Simulation summary

Within r2SCAN+rVV10, the etch step (*Si)SiCl3 + HCl(g) → *SiH + SiCl4(g) (HCl breaking the last Si-Si back bond; once the site has reacted with 2 HCl) on dimerized Si0.5Ge0.5(100)-(2×1) with all dimer atoms singly capped by chlorine (site: Si, initial bonds (Å): Cl 2.04, Cl 2.04, Cl 2.04, Si 2.38, bond broken: 2.38 Å, cell area: 1.22 nm²) (remark: includes the strain of a crowded layer; one random arrangement of the alloy) is found to have a vibrational zero-point correction to ΔE‡ with respect to the pre-reaction adsorption complex of -0.07 eV, a ZPE correction to E_TS (referenced to the separated reactants) of -0.05 eV and a ZPE correction to the reactant adsorption energy of 0.03 eV.
Within r2SCAN+rVV10, the reaction O-ZnMe* + H → O-Zn* + CH4 (ligand's removal by a hydrogen atom; following O-H* + ZnMe2 → O-ZnMe* + CH4; the grafted Zn is bonded to one O of the surface) on α-cristobalite SiO2(101) with single silanols (one OH per surface Si) at 4.9 per nm² (A = 1.63 nm² per surface cell) is found to have a ΔE_ZPE of the intrinsic activation barrier (adsorbed state → TS) of 0.07 eV, a zero-point correction to E_TS, with the separated reactants as the zero of energy of 0.08 eV, a zero-point energy correction to the adsorption energy before reaction of 0.01 eV and a difference in zero-point energy between the separated products and the separated reactants (products minus reactants) of 0.23 eV.